orthorhombic Ca<sub>3</sub>LiP<sub>2</sub>H (#62) was studied in DFT-HSE06, where its computed E<sub>g</sub> (direct) equals 2.50 eV and its computed E<sub>gap</sub> with SO coupling equals 2.35 eV.